DFT results

Task: estimate the r2SCAN+rVV10 result for MoOF4 adsorbed on a full inhibitor layer of acetic acid (bound by AcOH + OH* → C2H3O2* + H2O; 3.4 per nm²) on OH-terminated amorphous SiO2 (4.1 OH nm⁻²) (1.45 nm² cell) (remark: not checked against measurements; one patch of a glass that a learned potential made; the slab has a lower form).
Answer: non-dissociative adsorption energy (negative if bound) -1.13 eV

Q: What does r2SCAN+rVV10 give for a potassium substitutional on tungsten (K_{W}) in 2H-tungsten diselenide (remark: this charge state isn't settled)?
A: The net atomic charge of K from Bader analysis, defect charge state -1 is 0.62 e and the net atomic charge of K from Bader analysis, defect charge state -2 is 0.61 e.

Task: estimate the PBEsol on HSE06 geometries result for an O vacancy (charge +2; 4.1 Å into the amorphous InGa3Zn2O8 from the interface; nearest its centre are O at 2.3 Å, In at 2.3 Å and In at 2.4 Å) in a stack of non-crystalline HfO2 layer over a non-crystalline InGa3Zn2O8 underlayer (remark: atoms' shifts narrowly missed their lab check; one small model of the interface; includes a wider rearrangement of the stack; atoms move off their sites).
Answer: Ga 2p ΔBE due to the defect (initial state, single atom, r = 3.3 Å from the defect centre) 0.25 eV, Zn 2p ΔBE due to the defect (initial state, single atom, r = 3.3 Å from the defect centre) 0.47 eV, defect-induced O 1s core-level binding energy shift (initial-state approximation, single atom at 3.5 Å from the defect centre, lower-valued of 2 groups there) 0.56 eV, defect-induced O 1s BE shift without final-state effects (one atom 3.5 Å from the defect center, higher signed value of the 2 site types there) 0.75 eV and Zn 2p ΔBE due to the defect (initial state, single atom, r = 3.5 Å from the defect centre) 0.26 eV

Q: What does LAK on r2SCAN geometries give for an O atom (bonded to 2 In and 2 Ga; 3.86 Å from the defect) at an O vacancy (charge 0; the missing O was bonded to 2 In, 1 Ga and 1 Zn; nearest metals Ga at 1.4 Å, Zn at 1.6 Å, In at 2.5 Å, In at 2.9 Å and Ga at 3.1 Å) in low-density amorphous InGaZnO4 (5.53 g/cm³) (remark: such values missed their lab check; a learned potential made the glass)?
A: The ¹⁷O quadrupolar coupling constant C_Q is -2.50 MHz.

Q: What does DFT-PBEsol give for the band of the wag of NH2 bonded to Si (mixed with the Si-N stretch of NH2 bonded to Si; the lower in wavenumber of 2 such; one mode per cell) at the reacting site after the step N-H* + MoO2Cl2 → N-MoO2Cl* + HCl on silicon (100)-(2×1) surface with one NH2 group and one hydrogen atom per dimer and the groups lined up on one side of the row (1.2 nm² cell) (remark: the product may have lower forms)?
A: The harmonic vibrational frequency is 448 cm⁻¹.

Task: estimate the r2SCAN+rVV10 result for a free-standing (110) film of 8 cation layers cut from zinc blende (F-43m) GaN (indexed on a 4.5 × 4.5 × 4.5 Å cell, bare) (remark: not checked against measurements).
Answer: surface stress component parallel to the 3.18 Å lattice vector (positive = tensile) -1.00 N/m, surface stress σ_s perpendicular to the 3.18 Å cell vector (negative if compressive) -0.10 N/m and absolute off-diagonal component of the surface stress tensor, with one axis along the 3.18 Å cell edge 0.00 N/m

Q: What does HSE06 on r2SCAN+rVV10 geometries give for polar orthorhombic (Pca21) Hf0.5Zr0.5O2 with Si on 6.25% of the cation sites (clamped to the polar phase's (111) plane at 0% biaxial strain, in its own lowest orientation, one quasi-random Hf15Zr15Si2O64 cell) (remark: not checked against measurements)?
A: The energy relative to the polar orthorhombic Pca2_1 film is 0.0 meV per formula unit.

Q: What does r2SCAN with HSE06 band edges give for a lithium substitutional on silicon (Li_{Si}) in β-silicon nitride in P63/m, No. 176 (remark: the host's gap may be too narrow)?
A: The charge-state transition level (0/-1) referenced to the VBM is 1.00 eV, the charge-state transition level (0/-1) under the CBM is 4.77 eV, the charge-state transition level (-1/-2) referenced to the VBM is 1.71 eV and the charge-state transition level (-1/-2) under the CBM is 4.06 eV.

Task: estimate the HSE06 on r2SCAN+rVV10 geometries result for Sc_Al + Sc_Al defect pair at the 180° domain wall parallel to (10-10) in hexagonal wurtzite AlN (the zigzag inversion boundary IDB*, charge 0, defect at (0.333, 0.667, 0) and (-0.333, 0.333, 0.5) of the non-polar parent's cell, one defect per 93 Å² of wall, wall moving held flat) (remark: not checked against measurements).
Answer: overall energy barrier for the domain wall to pass the defect, easier direction 3.215 eV, overall energy barrier for the domain wall to pass the defect, harder direction 3.217 eV and activation energy for motion of an equal area of pristine domain wall 3.071 eV

Task: estimate the DFT-PBEsol result for Y-doped tetragonal (P42/nmc) ZrO2 with Y on 6.25% of cation sites and compensating vacancies on 1.56% of O sites (clamped to the polar phase's (001) plane at -3% biaxial strain, in its own lowest orientation, one quasi-random Zr30Y2O63 cell) (remark: the same calculation in r2SCAN+rVV10 missed its lab check).
Answer: energy relative to the polar orthorhombic Pca2_1 film -35.5 meV per formula unit

Q: What does optB86b-vdW give for an antiparallel bilayer of ZrS2 on H-MoTe2 sliding from AbA BaC to AbA CbA stacking (sites lettered from the bottom, anions in capitals, strained to a common lattice) (remark: not checked against measurements)?
A: The a is 3.581 angstrom.

Q: What does PBEsol on rescaled r2SCAN geometries give for a free-standing 0.61 nm thick (111) film of cubic cobalt disilicide (CoSi2) in Fm-3m, No. 225 (6 atomic layers, both faces Si-terminated and cut 0.77 Å above the next Co layer, with 8.2 Cl atoms/nm² adsorbed in an ordered layer on the top face, 300 K, current along [10-1]) (remark: not checked against measurements)?
A: The ballistic conductance normalised to width is 3.97 G₀/nm, the ballistic conductance per unit area is 0.501 ×10¹⁵ S/m², the ballistic conductance per unit area relative to bulk is 0.623, the conductivity normalised by its bulk value at the same constant τ is 0.598 and the fraction of the adsorbate-free film's ballistic conductance along the same lattice direction is 0.476.

Q: What does HISS give for a ruthenium substitutional on zirconium (Ru_{Zr}) in m-zirconium dioxide (net spin 2 μB at charge 0 and 1 μB at charge -1)?
A: The ΔQ in the one-dimensional configuration coordinate diagram (0/-1) is 1.42 amu^½ Å and the maximum ionic displacement between the 0 and -1 charge states is 0.14 angstrom.

Q: What does ωB97M-V//ωB97X-D3(BJ) give for gaseous Rh(CNMe)⁺ (cation of: (methyl isocyanide)rhodium)?
A: The ground-state multiplicity is 3.

Q: What does HSE06 on r2SCAN geometries give for an O atom (bonded to 2 In and 1 Zn at 1.88 to 2.07 Å) in amorphous indium gallium zinc oxide with an atomic ratio of In:Ga:Zn = 2:1:1 (defect-free, quenched sample 5) (remark: such values missed their lab check; a learned potential made the glass)?
A: The ¹⁷O quadrupolar coupling constant C_Q is 5.02 MHz.

Q: What does HSE06 on r2SCAN+rVV10 geometries give for Er-substituted GaN in the rocksalt structure (Er cation-site fraction 41.7%) (stress-free, one quasi-random Ga28Er20N48 cell) (remark: this method missed its lab check; 4f levels left out)?
A: The calculated band gap (counting any defect levels) is 2.55 eV.

Q: What does DD-PBE0 give for oxygen vacancy in amorphous mixed In–Ga oxide, metal ratio In:Ga = 1:2 (180-atom sample no. 5, Fermi level at the conduction band minimum, against ½O2) (remark: a learned potential made the glass; not checked against measurements; the highest saddle's energy is only estimated)?
A: The ΔE_f(min) + ΔE_m(long-range) for charge state +2 is 4.53 eV.

Q: What does DFT (r2SCAN) give for hexagonal CaCu5 intermetallic in P6/mmm, No. 191 (r2SCAN structure)?
A: The ⟨v_F⟩ is 8.42 ×10⁵ m/s.

Q: What does r2SCAN+rVV10 give for a free-standing (101) film of 12 cation layers cut from polar orthorhombic (Pca21) HfO2 (polar axis c, with 3 H2O taken up on each face and 1 × (H⁺ taken off on the positive face and H⁺ added on the negative face) per 36 Å² cell) (remark: the same calculation in HSE06 missed its lab check; some molecules are loosely bound and turn easily; sensitive to the arrangement of H; the k-mesh can miss a band edge)?
A: The IP (bulk VBM, P⁺ surface) is 6.97 eV and the ionisation potential from the bulk valence band maximum at the negatively polarised face is 5.78 eV.

Task: estimate the hybrid DFT (HSE06) result for tetragonal (P42/nmc) HfO2 with Dy on 18.8% of the cation sites and compensating vacancies on 4.69% of the O sites (stress-free, one quasi-random Hf26Dy6O61 cell) (remark: not checked against measurements; the tetragonal cell is distorted, and is tetragonal only on average; nearer to cubic than to tetragonal).
Answer: mean optical dielectric constant 4.31

Q: What does transition-state theory on rev-vdW-DF2//r2SCAN+rVV10 (no better than guessing on published processes) give for the initial uptake of trichloro(cyclopentadienyl)hafnium after the inhibitor bis(dimethylamino)dimethylsilane (100 Pa; a layer with a one-molecule gap in each cell wherever it stays) on bare W(110) versus amorphous SiO2 with 4.1 OH per nm² (precursor at 10 Pa) (remark: this method missed its lab check on sticking probabilities; first steps on ideal surfaces, not a film's selectivity; one patch of a glass that a learned potential made; the slab has a lower form; this approach missed its lab check on selectivity; uptake on SiO2 may be too high; uptake on W(110) may be too high)?
A: The log10[uptake rate on W(110) / uptake rate on SiO2] at 150 °C is 6.4 and the log10[uptake rate on W(110) / uptake rate on SiO2] at 250 °C is 6.2.

Q: What does r2SCAN ΔSCF on r2SCAN+rVV10 geometries give for a surface O atom (bonded to 3 Al; 3.7 Å below the adsorbate-free surface's top heavy atom) beside intact adsorbed AlMe3 on am-Al2O3 with a surface F concentration of 7.2 at./nm² (coverage 0.90 per nm²) (remark: its lab check passed, but had no case like this; one small patch, and a learned potential made the glass; the surface is metastable, as it has a lower form; partly dissociated, with a bond stretched by over 18%; at best metastable, as a reacted form is lower; a bond of the surface opens)?
A: The O 1s XPS peak position on a binding-energy scale zeroed at the adsorbate-free surface's vacuum level and calibrated with one measured line is 537.47 eV, the O 1s binding energy shift relative to the substrate peak is -0.25 eV, the O 1s BE shift from the substrate line (initial-state part only) is -0.36 eV and the relaxation contribution to the O 1s chemical shift with respect to the substrate peak is 0.11 eV.

Q: What does LAK with a full core hole on r2SCAN geometries give for an O atom (neighbours Zn at 1.97 Å (which has 4 O), In at 2.11 Å (5 O), In at 2.16 Å (6 O), In at 2.52 Å (6 O)) in amorphous indium gallium zinc oxide with an atomic ratio of In:Ga:Zn = 5:1:3 (defect-free, quenched sample 1, 1 eV broadening, energy scale calibrated to ZnO's measured peak) (remark: such values missed their lab check; a learned potential made the glass)?
A: The oxygen K-edge XAS onset (0.25 Mb cross-section threshold) is 531.59 eV, the O K-edge XAS centroid (528–548 eV) is 538.22 eV, the E_peak (O K-edge XAS, peak 1 of 3) is 533.2 eV, the energy of the 2nd of 3 peaks in the O K-edge XANES is 535.5 eV and the O K-edge photoabsorption peak location (no. 3 of 3) is 545.9 eV.

Q: What does ωB97M-V/C-PCM//B3LYP-D4 give for the aqueous cleavage of the Si-O bond of SiF3-OSi(OH)3 (a cluster model of SiO2) by H3PO4 (3 further explicit waters, etchant at 1 mol/L, associative path) (remark: this method missed its lab check)?
A: The activation free energy at 25 °C (largest rise from the reactants or any earlier minimum) is 48.8 kJ mol⁻¹ and the log10 of the Eyring rate constant per bond (s⁻¹) at 25 °C and 1 M etchant is 4.2.